Ir(111), with a quarter layer of O in fcc hollows (2×2), C atom (bonded to O and 2 C) of intact adsorbed acetylacetone (enol), coverage 0.98 per nm²; r²SCAN ΔSCF on r²SCAN+rVV10 geometries (remark: its lab check passed, but had no case like this; a bond of the surface opens); carbon 1s electron binding energy below the Fermi level after calibration against a single experimental peak: 285.69 eV
clean (110) surface of NiAl, C atom (bonded to 3 H and Al; one of 2 alike) of intact adsorbed AlMe2(OiPr), at a coverage of 1.08/nm²; PBEsol ΔSCF on r²SCAN+rVV10 geometries (remark: its lab check passed, but had no case like this); carbon 1s electron binding energy below the Fermi level after calibration against a single experimental peak: 282.99 eV
am-HfO2 with a surface OH concentration of 6.7 per nm², C atom (bonded to 3 H and C) of intact adsorbed BuOH, at a coverage of 0.84/nm²; HSE06 ΔSCF on r²SCAN+rVV10 geometries (remark: its lab check passed, but had no case like this; one small patch, and a learned potential made the glass); C 1s XPS peak position on a binding-energy scale zeroed at the adsorbate-free surface's vacuum level and calibrated with one measured line: 289.59 eV
clean (110) surface of GaAs, C atom (in C6H18HfN3; bonded to 3 H and N; one of 6 alike) of the adsorbed product of the step Hf(NMe2)4 → Hf(NMe2)3* + NMe2*, at a coverage of 0.74/nm²; HSE06 ΔSCF on r²SCAN+rVV10 geometries (remark: its lab check passed, but had no case like this; the product may have lower forms); C 1s XPS peak position on a binding-energy scale zeroed at the adsorbate-free surface's vacuum level and calibrated with one measured line: 290.64 eV
bare amorphous InGaZnO4, C atom (in CH3Al; bonded to 3 H and Al) of the adsorbed product of the step AlMe2* → AlMe* + Me* (earlier: AlMe3 monomer dissociates at its bond to Me), coverage 0.86 per nm²; PBEsol ΔSCF on r²SCAN+rVV10 geometries (remark: its lab check passed, but had no case like this; one small patch, and a learned potential made the glass; the product may have lower forms); C 1s XPS peak position on a binding-energy scale zeroed at the adsorbate-free surface's vacuum level and calibrated with one measured line: 289.55 eV
α-cristobalite SiO2(101) surface with 2.4 OSi(CH3)3 and 2.4 OH groups per nm², C atom (in C2H4O; bonded to H, O and C, and to C of the surface) of reacted MeCHO (turned into C3H7O (with CH3 from the slab, on Si)), at a coverage of 0.61/nm²; HSE06 ΔSCF on r²SCAN+rVV10 geometries (remark: its lab check passed, but had no case like this; one of several forms of this termination; other products may be lower); C 1s XPS peak position on a binding-energy scale zeroed at the adsorbate-free surface's vacuum level and calibrated with one measured line: 291.69 eV
hydroxyl-covered monoclinic ZrO2(-111) with a bridging OH density of 4.5 × 10¹⁴ cm⁻², C atom (in C9H17N2Zr; bonded to 3 H and N; one of 4 alike) of the adsorbed product of the step O-H* + ZrCp(NMe2)3 → O-Zr(C5H5)(NMe2)2* + HNMe2, at a coverage of 0.75/nm²; HSE06 ΔSCF on r²SCAN+rVV10 geometries (remark: its lab check passed, but had no case like this; the product may have lower forms); C 1s XPS peak position on a binding-energy scale zeroed at the adsorbate-free surface's vacuum level and calibrated with one measured line: 290.05 eV
amorphous Al2O3 with 7.2 OH per nm², C atom (in C3H7Cl2Si; bonded to 2 H and 2 C) of reacted Si(nPr)Cl3 (split into C3H7Cl2Si (on O) and Cl (with no bond to the surface)), coverage 0.90 per nm²; PBEsol ΔSCF on r²SCAN+rVV10 geometries (remark: its lab check passed, but had no case like this; one small patch, and a learned potential made the glass; the surface is metastable, as it has a lower form; other products may be lower); C 1s XPS peak position on a binding-energy scale zeroed at the adsorbate-free surface's vacuum level and calibrated with one measured line: 290.06 eV
bare Mo(110), C atom (in C4H10Al; bonded to 3 H and C; 3.3 Å above the adsorbate-free surface's top heavy atom) of reacted AlEt3 (split into C4H10Al (on Mo) and C2H5 (on Mo)), coverage 0.89 per nm²; RPBE ΔSCF on r²SCAN+rVV10 geometries (remark: its lab check passed, but had no case like this; other products may be lower); carbon 1s electron binding energy below the Fermi level after calibration against a single experimental peak: 284.60 eV
clean (110) surface of RuAl, C atom (in C2H6Si; bonded to 3 H and Si; one of 2 alike) of reacted SiHMe3 (split into C2H6Si (on Ru), H (on Ru) and CH3 (on Ru)), at a coverage of 1.00/nm²; PBEsol ΔSCF on r²SCAN+rVV10 geometries (remark: its lab check passed, but had no case like this; other products may be lower); carbon 1s electron binding energy below the Fermi level after calibration against a single experimental peak: 283.57 eV
silicon (100) surface (2×1) whose dimers each carry one hydrogen atom and one OH group, with all the groups on the same side of the row, C atom (in C9H24HfN3; bonded to 3 H and C; one of 3 alike) of the adsorbed product of the step O-H* + Hf(NEtMe)4 → O-Hf(NEtMe)3* + HNEtMe, at a coverage of 0.85/nm²; PBEsol ΔSCF on r²SCAN+rVV10 geometries (remark: its lab check passed, but had no case like this; the product may have lower forms); C 1s XPS peak position on a binding-energy scale zeroed at the adsorbate-free surface's vacuum level and calibrated with one measured line: 289.33 eV
clean NiSi(010) slab (Miller indices referred to the Pnma cell with b shortest), C atom (bonded to 3 H and C; one of 3 alike) of intact adsorbed GaEt3, at a coverage of 0.89/nm²; r²SCAN ΔSCF on r²SCAN+rVV10 geometries (remark: its lab check passed, but had no case like this; the thin slab distorts; the surface is metastable, as it has a lower form; partly dissociated, with a bond stretched by over 18%; at best metastable, as a reacted form is lower); carbon 1s electron binding energy below the Fermi level after calibration against a single experimental peak: 284.12 eV